DFT results

Mg3Pd3Ga2 (Cmcm) was studied in MACE-MPA-0 (machine-learned potential), where its frequency of the lowest Γ-point optical mode (negative values denote imaginary frequencies) equals 13.13 cm^-1.
Within vdW-DF-cx, palladium at the rhodium position (PdRh) in cubic TiRh3 (Pm-3m, no. 221) (1-in-24 replacement) is found to have a D(E) averaged from about 0.4 eV below to about 0.4 eV above EF of 0.885 states/eV per atom.
orthorhombic CsFe2SbP (Cmcm, no. 63) was studied in AM05 (remark: doubtful: it includes the strain energy of another functional's geometry), where its formation enthalpy equals -0.22 eV/atom.
A neutral missing arsenic atom (VAs) (site 2 of 3) in orthorhombic InGa7P2As6 (Cmm2, no. 35) (supercell of 32 atoms) was studied in r²SCAN (remark: doubtful), where its net μ_spin per cell equals 0.333 μB and its max. atomic spin moment ms equals 0.040 μB.
Within r²SCAN, monoclinic SrRuP2O8 (C2/m, no. 12) is found to have a formation enthalpy of -2.35 eV/atom.
Within MS0, the (100) surface of monoclinic In3Ga2Sn2 (C2/m, no. 12) (film 5.1 angstroms in thickness) (remark: doubtful: it includes the strain energy of another functional's geometry) is found to have a surface energy per unit area of 0.42 J/m^2.
S substituting for O (site 2 of 2) in Mg5VO6 (C2/m) (1 in 18) was studied in BEEF-vdW, where its net μ_spin per cell equals 9 μB and its max. atomic spin moment ms equals 2.600 μB.
tetragonal PtPd5Ag4 (P4/mmm, no. 123) was studied in PBEsol, where its shear modulus (VRH average) equals 51.74 GPa, its polycrystalline Young's modulus (Hill) equals 141.0 GPa, its second-order elastic constant C11 equals 271.2 GPa, its second-order elastic constant C12 equals 93.44 GPa, its second-order elastic constant C13 equals 149.4 GPa and its second-order elastic constant C33 equals 212.4 GPa.